Calculated properties

With vdW-DF-cx, we obtain for V_{Pt}^0 in Ca6RhPt (space group P-31c, No. 163) (32-atom cell) a D(E) averaged from about 0.4 eV below to about 0.4 eV above E_F of 0.550 states/eV per atom.
Calculations on face-centered cubic palladium with HISS yield a D(E) averaged from about 0.4 eV below to about 0.4 eV above E_F of 1.336 states/eV per atom.
With HSE06, we obtain for V_{Ca}^0 (next to 3 Au, 1 Ca and 12 Pd) in Ca3Pd8Au (space group Cm, No. 8) (36-atom cell) a D(E) averaged from about 0.4 eV below to about 0.4 eV above E_F of 0.441 states/eV per atom.
With LDA, we obtain for Pb_{Ga} (11-fold site) in Ti2RhGa3 (space group P63/mmc, No. 194) (1 in 18) a D(E) averaged from about 0.4 eV below to about 0.4 eV above E_F of 0.617 states/eV per atom.